Computed values

compound & space group & system & functional & volume [Å³ per atom] \\
\hline
InBPSb & P3m1, No. 156 & -1.2% uniaxial strain along [1-100] & MACE-MPA-0 (machine-learned potential) & 22 \\
Mg2CdZnS4 & P3m1, No. 156 & -1.2% biaxial strain in the (0001) plane & r²SCAN & 22 \\
Pd3AgCu2Au2 & R3m, No. 160 & - & EAM (force field) & 15 \\
In2AsBi & I-42d, No. 122 & - & PBEsol & 32 \\